In3Al2P4As (No. 44), (010)-oriented surface, 4.1 Å slab; HSE06; calculated band gap: 2.26 eV
Sc5Pd4Al, (101) film, about 10 Å thick ({510} on the underlying cubic axes), with Ni for the outermost Pd; r2SCAN; calculated band gap: 0.00 eV
MgZn5STe4Se (No. 6); HSE06; calculated band gap: 1.86 eV
Cd3ZnTe4 (No. 26), (010)-oriented surface, 15.6 Å slab; HSE06; calculated band gap: 1.97 eV
Ba2CN2BrI (No. 1); evGW0@r2SCAN; calculated band gap: 5.67 eV
CdZnS2 (Pna21); HISS; calculated band gap: 3.16 eV
MoReS4 (No. 8), isolated sheet, number of layers: 2; rVV10; calculated band gap: 0.21 eV
CsLiPbSe2 (No. 12), (110)-oriented surface, 8.6 Å slab; HSE03+SOC; calculated band gap: 2.20 eV
TbNi2Ge2 (No. 139); r2SCAN; calculated band gap: 0.00 eV
NaScGe2O6 (C2/c), (001) surface, 10.7 Å film; HSE06; calculated band gap: 3.41 eV
HgZnCdSSe2 (P1); DD-RSH-CAM; calculated band gap: 1.52 eV
Au2Cu3, (001) thin film, about 15 Å thick, with lithium in place of the outermost gold; HSE06; calculated band gap: 0.00 eV
Ta5Nb3N8 (No. 38); HSE06; calculated band gap: 0.00 eV
Nb2Ti3C5 (No. 12), (100)-oriented surface, 17.8 Å slab; r2SCAN+SOC; calculated band gap: 0.00 eV
Ca3Hf2TaN6 (No. 12), (100)-oriented surface, 20.8 Å slab; SOGGA; calculated band gap: 0.00 eV
MnFe2CoNi2 (P4mm), (110) surface, 3.5 Å film; PBEsol; calculated band gap: 0.00 eV
Zr3Ir (No. 121); HISS; calculated band gap: 0.00 eV [experiment: band gap = 0 eV (a metal, no gap)]
CaLaY2In8 (No. 160); BLYP; calculated band gap: 0.00 eV
WReSn (No. 139); MS-PBEl; calculated band gap: 0.00 eV
Hf7TiTa4Fe4 (C2/m); PBEsol+DMFT; calculated band gap: 0.00 eV
RbFeO6I (P312); vdW-DF-cx (remark: doubtful: the gap is so narrow that the bands may be crossed or inverted); calculated band gap: 0.13 eV
Ir6NiGa5, (001) thin film, thickness ≈ 13 Å, indexed as {110} in the underlying cubic cell, Al substituted for the outermost Ga; PBEsol; calculated band gap: 0.00 eV
Sc3InCr2O12 (No. 38); LAK; calculated band gap: 2.23 eV
ScNiSn (F-43m), (110) surface, 4.3 Å film; PBEsol+DMFT; calculated band gap: 0.00 eV